DFT results

crystal	space group	case	method	remark	result
BaO	P4/nmm	-	r²SCAN	-	orientationally averaged effective hole mass (harmonic average) 1.682 m₀
KLaZr2O6	I-42m	-0.8% biaxial strain in the (001) plane	GGA-PBE	-	orientationally averaged effective hole mass (harmonic average) 1.355 m₀; total energy per atom referenced to zero strain 1.690 meV atom⁻¹; mean in-plane stress (negative in compression) -2.178 GPa
NaBiZr2O6	P4/mmm	-	GGA-PBEsol	doubtful	orientationally averaged effective hole mass (harmonic average) 1.645 m₀
Sr2AlNbO6	P4/mmm	+0.75% [100] uniaxial strain	GGA-PBEsol	doubtful	orientationally averaged effective hole mass (harmonic average) 1.363 m₀
ScSb3Se2Te4	R3m	-	PBE+D3(BJ)	-	orientationally averaged effective hole mass (harmonic average) 0.264 m₀
Li2MgSi2O6	R-3	-	revPBE	-	orientationally averaged effective hole mass (harmonic average) 2.819 m₀
ordered Pb3ZnS1.5Se2.5	Pm	-	r²SCAN	-	orientationally averaged effective hole mass (harmonic average) 0.778 m₀
SrZnTe2	P3m1	at 0.5 GPa	GGA-PBE	-	orientationally averaged effective hole mass (harmonic average) 0.625 m₀
ordered In0.75Ga0.25P	P-43m	-2% isotropic strain within the (001) plane	GGA-PBEsol	-	orientationally averaged effective hole mass (harmonic average) 0.156 m₀; total energy per atom referenced to zero strain 6.231 meV atom⁻¹; mean in-plane stress (negative in compression) -2.101 GPa
ordered Sn0.625Ge0.375O	Cm	-	r²SCAN	doubtful	orientationally averaged effective hole mass (harmonic average) 3.834 m₀
ScYO3	R3c	-	mBJ	doubtful	orientationally averaged effective hole mass (harmonic average) 4.308 m₀
InYAl2N4	P-42m	-	GGA-PBE	-	orientationally averaged effective hole mass (harmonic average) 1.384 m₀; modulus of rigidity (Hill average) 56.99 GPa; aggregate Young's modulus Y (VRH) 151.1 GPa; C11 188.8 GPa; C12 118.0 GPa